- NbV2S6 (space group P-31m): revTPSS calculated band gap 0.0 eV
- AlInBr6 (space group C2): PET-OMat-S+D3(BJ) (machine-learned potential) mixing energy relative to InBr3 and AlBr3 in the C2/m structure 5.434 meV per atom
- HfRuRhIn (space group F-43m), Al replacing In, 1 out of 8: r2SCAN D(E) averaged from about 0.4 eV below to about 0.4 eV above E_F 0.168 states/eV per atom
- Nb5Mo4 (space group P-3m1): BEEF-vdW D(E) averaged from about 0.2 eV below to about 0.2 eV above E_F 0.638 states/eV per atom
- CsO4I (space group I41/amd): MACE-MPA-0 (machine-learned potential) bulk modulus B 13 GPa
- RuIr7 (space group Fm-3m), neutral Ru vacancy, 32-atom host supercell, Ir-rich regime: optB86b-vdW (remark: doubtful: it includes the strain energy of another functional's geometry) E_f 1.4 eV
- CoS2Cl2 (space group C2/m), P replacing S (3-fold site), 1 out of 12: DD-RSH-CAM (remark: doubtful: the cells may be in different spin or electronic states, so their differences needn't come from the stated change) calculated largest energy gap near the Fermi level 0.783 eV, calculated highest occupied to lowest unoccupied eigenvalue gap 0.769 eV, highest spin moment of any atom 0.578 μ_B
- Ru2IrCuAl2 (space group P4/mmm), Au substituting for Ru, 1 in 8: PBEsol D(E) averaged from about 0.4 eV below to about 0.4 eV above E_F 0.807 states/eV per atom